Simulation summary

NiAuSn₆ [C2/m] was studied in LDA, where its DOS within ~0.4 eV of E_F equals 0.504 states/eV per atom. Silver substituting for tantalum in TaIrSi [Pnma] (x_Ag = 6.25%) was studied in HSE06, where its DOS within ~0.4 eV of E_F equals 0.235 states/eV per atom. Within LDA, PdPt₃Se₈ [R3̄] is found to have a DOS within ~0.4 eV of E_F of 0.573 states/eV per atom, a Hill-averaged Poisson ratio of 0.370, a polycrystalline longitudinal sound velocity of 4.325 km s⁻¹, a transverse acoustic velocity v_T in polycrystalline form of 1.962 km s⁻¹ and a Debye temperature from elastic constants of 247.5 K. Within r²SCAN, Ca₂Nb₃O₈ [C2/m] (remark: doubtful: a missing or small moment may come from starting with too little spin, or none) is found to have a DOS within ~0.4 eV of E_F of 0.278 states/eV per atom.